DFT results

AlFeP2S6, ultrathin sheet, uniaxial strain ε_xx = +1.2%, x ∥ shortest lattice vector by PBEsol → largest on-site spin moment 2.670 μ_B, energy relative to the unstrained structure 0.876 meV per atom, σ<sub>2D</sub> (uniaxial, tensile positive) 0.875 N/m
O<sub>8</sub>TiVW<sub>2</sub> in Immm, +2.4% (001) biaxial strain by HSE06 (remark: not the ground state) → largest on-site spin moment 1.550 μ_B
Cl<sub>3</sub>Cr, two-dimensional (2D) nanosheet by LDA → largest on-site spin moment 2.650 μ_B
Li<sub>2</sub>Se<sub>2</sub>V in P-4m2 by HSEsol → largest on-site spin moment 2.602 μ_B
Co<sub>2</sub>La<sub>4</sub>NiO<sub>10</sub> in I4/mmm by PBE+U → largest on-site spin moment 1.640 μ_B
MnS in R-3m by PBE → largest on-site spin moment 4.077 μ_B; vs experiment: MnS (α, Fm-3m): ordered moment = 5 μB (for Mn, low temperature, neutron diffraction)
Bi<sub>2</sub>FeO<sub>6</sub>Sc in R3, +1.5% strain along the [0001] axis, no transverse cell relaxation by SCAN (remark: not the ground state) → largest on-site spin moment 4.100 μ_B
AlO<sub>3</sub>V in R-3 by PBE+U → largest on-site spin moment 1.899 μ_B
MoO<sub>8</sub>Ta<sub>2</sub>V in Cm, -1% (001) biaxial strain by HSEsol → largest on-site spin moment 1.689 μ_B
HfSe<sub>2</sub>Te<sub>2</sub>V, two-dimensional (2D) nanosheet, uniaxial ε = +2% along the shortest lattice translation by HSE06 → largest on-site spin moment 1.885 μ_B
GeMnO<sub>3</sub> in R3c, 2.5 GPa by r²SCAN (remark: not the ground state) → largest on-site spin moment 4.519 μ_B; vs experiment: GeMnO3 (orthorhombic, Pbca) at ambient pressure: ordered moment = 4.37 μB (for Mn, 1.1 K, Mn I site)
V3MoCu2O8 in C2/m by PBE+U → largest on-site spin moment 1.860 μ_B
FeNb<sub>6</sub>O<sub>18</sub>Pb<sub>2</sub> in R3 by PBE+U → largest on-site spin moment 3.700 μ_B
O<sub>4</sub>SnV in Pnc2 by r²SCAN0 → largest on-site spin moment 1.019 μ_B
Be<sub>2</sub>MnO<sub>7</sub>Y<sub>2</sub> in P-42<sub>1</sub>m by r²SCAN → largest on-site spin moment 2.760 μ_B
KCo3Al8O17 in R3m by r²SCAN → largest on-site spin moment 0.000 μ_B